First-principles data

| formula | case | theory | remark | result |
|---|---|---|---|---|
| romarchite (tin monoxide) | v_O–In_Sn pair, charge -1, atom: In with 3 O at 2.35 to 2.38 Å, part of the defect | DFT (r2SCAN) | the vacancy's electrons may be shared out unevenly | Bader charge of In (ground state) 0.69 e |
| low-density a-InGaZnO4 (ρ = 5.53 g/cm³) | O atom (bonded to 3 In and 1 Zn; 3.16 Å from the defect) at an O vacancy holding two H (charge 0; as two H on metals; the missing O was bonded to 3 In and 1 Ga; nearest metals Ga at 1.9 Å, In at 2.3 Å, In at 2.4 Å, In at 2.8 Å and Zn at 3.3 Å) | DFT (r2SCAN) | not checked against measurements; a learned potential made the glass; includes a lasting rearrangement of the glass; with the core hole its sign may differ | initial-state O 1s binding-energy shift (relative to its element's mean in the defect-free film) -0.41 eV; initial-state O 1s binding-energy shift (relative to the same atom without the defect) -0.07 eV |